{"compound": "CaSnAs₂O₈", "space_group": "C2/m, No. 12", "method": "DFT-PBEsol", "remark": "doubtful", "directional harmonic mean hole mass ⟨1/m_h*⟩⁻¹ [m_e]": 2.035}
{"compound": "PbMnCdF₆", "space_group": "P312, No. 149", "method": "DFT-HSE06", "net magnetic moment μ [μB per atom]": 0.56}
{"compound": "BaAg₂AlSe₄", "space_group": "I222, No. 23", "method": "DFT-PBEsol", "average volume per atom [Å3/atom]": 25.0}
{"compound": "ordered CdS₀.₂₅Se₀.₅Te₀.₂₅", "space_group": "P4/mmm, No. 123", "method": "MACE-MPA-0 (machine-learned potential)", "lowest Γ-point phonon frequency excluding acoustic modes (imaginary reported as negative) [cm^-1]": -54.84}
{"compound": "VNi₂Al", "space_group": "P4/mmm, No. 123", "system": "biaxially strained by +2% in the (001) plane, cell otherwise fixed", "method": "DFT-PBEsol", "lowest Γ-point phonon frequency excluding acoustic modes (imaginary reported as negative) [cm^-1]": 157.9}
{"compound": "Ba₂PbS₃", "space_group": "P3̄m1, No. 164", "method": "DFT-HSE06", "m_e* [m_e]": 0.37}
{"compound": "ordered In₀.₂₅Ga₀.₅Al₀.₂₅Sb", "space_group": "I4̄, No. 82", "method": "DFT-r2SCAN", "directional harmonic mean hole mass ⟨1/m_h*⟩⁻¹ [m_e]": 0.094, "modulus of rigidity (Hill average) [GPa]": 30.57, "aggregate Young's modulus Y (VRH) [GPa]": 76.57, "elastic stiffness c11 [GPa]": 80.81, "elastic stiffness c12 [GPa]": 37.20}
{"compound": "Fe5GaSi2", "space_group": "I4/mmm", "method": "DFT-PBEsol", "net magnetic moment μ [μB per atom]": 0.37}
{"compound": "Hf₂TaSe₃Te₃", "space_group": "P3m1, No. 156", "method": "SevenNet-l3i5 (machine-learned potential)", "remark": "doubtful: it includes the strain energy of another functional's geometry", "ΔH_f [eV atom⁻¹]": -0.88}
{"compound": "SnC", "space_group": "P63mc", "method": "DFT-PBEsol", "theoretical VBM–CBM gap [eV]": 0.89}
{"compound": "ordered Zn₀.₅Hg₀.₅S₀.₂₅Se₀.₇₅", "space_group": "P4̄2₁m, No. 113", "method": "DFT-r2SCAN", "m_e* [m_e]": 0.05}
{"compound": "BaAgAuSiTe₃Se", "space_group": "P1, No. 1", "method": "WC", "theoretical VBM–CBM gap [eV]": 0.47}